{"compound": "tetragonal Al₄AuCu", "space_group": "P4/mmm, tetragonal", "method": "DFT-r2SCAN", "field gradient Vzz (Al) [×10²¹ V/m²]": 0.64, "field gradient's asymmetry (Al)": 0.64, "quadrupole coupling size (Al) [MHz]": 2.26, "highest NQR line (Al) [MHz]": 0.634}
{"compound": "Y4AlBi", "space_group": "F-43m", "method": "DFT-r2SCAN", "field gradient Vzz (Al) [×10²¹ V/m²]": 2.13, "field gradient's asymmetry (Al)": 0.00, "quadrupole coupling size (Al) [MHz]": 7.54, "highest NQR line (Al) [MHz]": 2.26, "field gradient Vzz (Bi) [×10²¹ V/m²]": -27.4, "field gradient's asymmetry (Bi)": 0.00}
{"compound": "tetragonal RuNi₃Y₂P₄", "space_group": "P4̄m2, tetragonal", "method": "DFT-r2SCAN", "field gradient Vzz (Y) [×10²¹ V/m²]": 1.03, "field gradient's asymmetry (Y)": 0.37, "field gradient Vzz (Ru) [×10²¹ V/m²]": -7.57, "field gradient's asymmetry (Ru)": 0.00, "quadrupole coupling size (Ru) [MHz]": 84.2, "highest NQR line (Ru) [MHz]": 25.3}
{"compound": "rhombohedral Cu₃Ni", "space_group": "R3̄m, rhombohedral", "method": "DFT-r2SCAN", "field gradient Vzz (Ni) [×10²¹ V/m²]": -3.66, "field gradient's asymmetry (Ni)": 0.00, "quadrupole coupling size (Ni) [MHz]": 14.3, "highest NQR line (Ni) [MHz]": 7.17}
{"compound": "Zr3Fe", "space_group": "C2/m", "method": "DFT-r2SCAN", "field gradient Vzz (Fe) [×10²¹ V/m²]": 4.26, "field gradient's asymmetry (Fe)": 0.30}
{"compound": "monoclinic GdI₃", "space_group": "C2/m, monoclinic", "method": "r2SCAN+rVV10", "field gradient Vzz (Gd) [×10²¹ V/m²]": -0.21, "field gradient's asymmetry (Gd)": 0.33, "quadrupole coupling size (Gd) [MHz]": 6.49, "highest NQR line (Gd) [MHz]": 3.30}
{"compound": "tetragonal AgLuS₂", "space_group": "I4₁/amd, tetragonal", "method": "DFT-r2SCAN", "field gradient Vzz (S) [×10²¹ V/m²]": 3.93, "field gradient's asymmetry (S)": 0.15, "quadrupole coupling size (S) [MHz]": 6.59, "highest NQR line (S) [MHz]": 3.31}
{"compound": "orthorhombic Pd₃La₄Ge", "space_group": "Pmm2, orthorhombic", "method": "DFT-r2SCAN", "field gradient Vzz (Ge) [×10²¹ V/m²]": -5.13, "field gradient's asymmetry (Ge)": 0.24, "quadrupole coupling size (Ge) [MHz]": 24.3, "highest NQR line (Ge) [MHz]": 4.03}